DFT results

formula & symmetry & system & theory & remark & result \\
\hline
Ti$_2$VPd(0 0 1) slab & P4/mmm, #123 & outermost layer Ti, subsurface V & DFT (r2SCAN) & - & electron work function 3.37 eV \\
chalcopyrite zinc germanium arsenide & I$\bar{4}$2d, #122 & neutral arsenic vacancy (V$_{As}$), arsenic-rich environment & DFT (r2SCAN) & - & defect formation enthalpy ΔH$_f$ 2.31 eV \\
baddeleyite-type hafnia & - & strontium-on-hafnium substitution (Sr$_{Hf}$) & PBE0 & the host may rearrange around Sr_Hf(0) & metastable (0/-) level relative to the valence band maximum 1.72 eV \\
Hf3N4 & C2/m & P on N's site, site 4i at 0.38 0 0.11 & r2SCAN with HSE06 band edges & further charges may be stable & PL band width W(300 K) for electron capture by the +1 state 0.41 eV \\